{"formula": "Mn5V2O8(OH)4", "sg": "C2/m", "xc": "r²SCAN+U", "calculated min. direct gap [eV]": 1.95}
{"formula": "InCrS3", "sg": "P2_1/m", "xc": "HSE06 hybrid DFT", "calculated min. direct gap [eV]": 2.21}